DFT results

bare Ru(0001), reaction [C6H13S]* + Hf(NMe2)4 → NMe2* + [C6H13S]Hf(NMe2)3 (Hf(NMe2)4 = tetrakis(dimethylamido)hafnium) at a full inhibitor layer of hexanethiol (bound by HexSH → C6H13S* + ½ H2; 5.7 per nm²), less one molecule per cell,, 1.57 nm² cell, gas at 10 Pa; transition-state theory on optB88-vdW//r2SCAN+rVV10 (remark: not checked against measurements; from a constrained structure, not a true saddle; with estimated vibrations); log10(k/s⁻¹) from the adsorbed state at 250 °C -39.6
perovskite SrTiO3 with 4 Sr replaced by Ca in a supercell of 8 formula units, one quasi-random cell, stress-free, space group Pmm2, pseudocubic axes a ≤ b ≤ c; DFT (LDA) (remark: not checked against measurements); cell parameter a 3.803 Å; b-axis length 3.806 Å; unit-cell edge length c 3.859 Å; V_cell/Z 55.86 Å3
monoclinic HfO2, complex formed by substitutional Lu on the Hf site and substitutional Si on the Hf site, charge -1, C1 symmetry; DFT-r2SCAN; average distance between the defect Si atom and 3 neighboring O atoms 1.662 Å; total spin magnetic moment 0 μB
amorphous InGaZnO4, O atom (bonded to 2 In, 1 Ga and 1 Zn; 3.09 Å from the defect) at an O vacancy holding one H (charge -1; as H on metal; the missing O was bonded to 1 In, 1 Ga and 1 Zn; nearest metals In at 1.8 Å, Zn at 1.9 Å, Ga at 2.1 Å, In at 2.7 Å and In at 3.5 Å); DFT-r2SCAN (remark: such values missed their lab check; a learned potential made the glass; it may ionize in a larger cell; metals trap two of the electrons, and in HSE06 such forms are almost never as stable as charge +1); ¹⁷O quadrupole coupling constant (C_Q) -3.39 MHz; electric field gradient asymmetry parameter 0.29